Simulation summary

monoclinic HfO₂, Mn_Hf, net spin 4 μB at charge -1 and 5 μB at charge -2 by HSE (remark: such values missed their lab check) => emission width at 0 K (electron capture at charge -1) 0.65 eV